crystal, symmetry, case, lab value, theory, remark, electron affinity χ [eV]
monoclinic Ge2Sb4STe7, "Pm, No. 6", "atomically thin sheet, 1 layer", -, r²SCAN+rVV10, doubtful, 4.98
KZrF5, Immm, "(001) surface, 9.1 Å film", -, PBEsol, -, 3.42
monoclinic K2TiBr4I2(0 0 1), "C2/m, No. 12", 6.2 Å film, -, r2SCAN, -, 4.78
orthorhombic Al5AsSb4(1 0 0), "Imm2, No. 44", 6.4 Å film, -, r2SCAN, -, 4.88
orthorhombic CdHg2STe2(1 0 0), "Imm2, No. 44", 8.9 Å film, -, SCAN+rVV10, -, 4.72
tetragonal RbGdTe4 (rubidium gadolinium telluride), "P4/nbm, No. 125", "(1 0 0) facet, 10.1 Å film", -, PBEsol, -, 3.90
LiAlSe2, Pna21, "(010) surface, 12.4 Å film", -, PBEsol, -, 3.30
rhombohedral CsIBr2 (cesium dibromoiodate(I)), "R-3m, No. 166", "(10-10) facet, 7.4 Å film", -, HSE12, -, 3.60
tetragonal Pb2OF2(1 0 0), "P42/nmc, No. 137", 16.3 Å film, -, r2SCAN, -, 3.04
PdSnSe4, C2/m, "sheet, 2 layers", -, LDA, -, 5.24
monoclinic SnTeS4, "C2/m, No. 12", "atomically thin sheet, 1 layer", -, rVV10, -, 5.44
Ta2InSe2S2, Imm2, "(100) surface, 6.8 Å film", -, r2SCAN, -, 4.41
tetragonal AgCl (silver monochloride), "P42/mnm, No. 136", "(1 1 0) facet, 22.5 Å film", AgCl (Fm-3m): electron affinity = 3 eV, rVV10, "doubtful: the cells may differ in a second way, such as a distortion that only some of them made, so their differences needn't come from the stated change", 5.07
trigonal RbK2I3 (rubidium potassium iodide), "P-3m1, No. 164", "(11-20) facet, 12.6 Å film", -, WC, -, 1.47
monoclinic K2ThAu2Te4 (potassium thorium gold telluride), "C2/m, No. 12", "(0 1 0) facet, 9.1 Å film", -, HSEsol, -, 3.22
trigonal BeZn2SeTe2(11-20), "P3m1, No. 156", 4.1 Å film, -, LDA, -, 3.07
triclinic CsS3 (cesium sulfide), "P-1, No. 2", "(0 1 0) facet, 9.1 Å film", -, r2SCAN, -, 2.47
CuZrF6, C2/m, "(001) surface, 4.1 Å film", -, r²SCAN+D3(BJ)-ATM, -, 7.38
B8 baria(11-20), -, 3.7 Å film, BaO (Fm-3m): electron affinity = 1.3 eV, PBEsol, -, 0.86
SnGe5S6, -, sheet, -, PBE0@PBE, doubtful, 2.75
HgZn2S3 (mercury zinc sulfide), -, "thin (11-20)-oriented layer, about 8 Å thick (on the ordered crystal's own axes), with Se for the outermost S", -, HSEsol, -, 3.86
monoclinic KAuBr3 (potassium gold bromide), "C2/m, No. 12", "(1 0 0) facet, 21.5 Å film", -, PBEsol, -, 4.91
BaCdBiF (barium cadmium bismuth fluoride), -, "thin (100)-oriented layer, about 9 Å thick (on the ordered crystal's own axes), with As for the outermost Bi", -, HISS, -, 1.78
monoclinic SrTcO3 (strontium technetium oxide), "C2/m, No. 12", "(1 0 0) facet, 18.2 Å film", -, r²SCAN+D3(BJ)-ATM, -, 3.08